Calculated properties

At the r²SCAN level, orthorhombic Au2CaF8 (Pnnm) shows an avg. Bader charge (Ca) of 1.73 e, an avg. Bader charge (Au) of 1.56 e and an avg. Bader charge (F) of -0.61 e. According to HSE, monoclinic Co2LiP3O10 (P21/m) has a theoretical VBM–CBM gap of 4.67 eV. At the r²SCAN level, Heusler InTiNi2 shows an electronic DOS at the Fermi energy of 0.87 per eV per atom. At the r²SCAN level, cubic Ra2CmRuO6 (Fm-3m) shows a hull distance of 0.0 meV per atom, an atomization energy per atom of 5.59 eV atom⁻¹, a density of 9.58 g/cc, a total magnetization of 4 μB per formula unit and a spin-orbit-corrected formation energy per atom of -2.584 eV atom⁻¹.